{"formula": "Y3In2Al3N8", "sg": "Cm", "xc": "GGA-PBE", "remark": "doubtful: it includes the strain energy of another functional's geometry", "energy of formation [eV per atom]": -0.81}
{"formula": "Mo2Cr21C6", "sg": "Fm-3m", "xc": "GGA-PBE", "energy of formation [eV per atom]": -0.09}
{"formula": "Li2CdSiTe4", "sg": "#82", "xc": "r²SCAN", "energy of formation [eV per atom]": -0.64}
{"formula": "Si2SeCTe5", "sg": "#156", "xc": "MACE-MPA-0 (machine-learned potential)", "remark": "doubtful: it includes the strain energy of another functional's geometry", "energy of formation [eV per atom]": 0.51}